Computed values

WC gives Cu2GeTe3 (Imm2) (at 2 GPa) a V/N of 26 Å³ per atom.
r²SCAN+D3(BJ) predicts that InSiS3 (P-31m) (+3% uniaxial strain parallel to [1-100]) has a V/N of 22 Å³ per atom.
PBEsol predicts that NbWCu2Rh2 (Imm2) has a V/N of 14 Å³ per atom.
r2SCAN predicts that Zr5WZn2 (I4/mmm) (-3% biaxial strain in the (110) plane) has a V/N of 19 Å³ per atom.